Computed values

Within HSE06, the strontium calcium oxide SrCa₃O₁₂ (C2, monoclinic) is found to have a calculated density of 3.233 g cm⁻³, a ⟨dNN⟩ of 1.676 Å, a lattice constant a of 13.22 Å, a b-axis lattice constant of 5.753 Å, a c of 6.077 Å and an angle β between the conventional lattice vectors a and c of 117.3 °.
Mo₃S₂Se₃Te (Cm, monoclinic) was studied in r2SCAN+D3(BJ)-ATM+SOC, where its direction-averaged hole mass mh (harmonic mean) equals 0.961 m_e.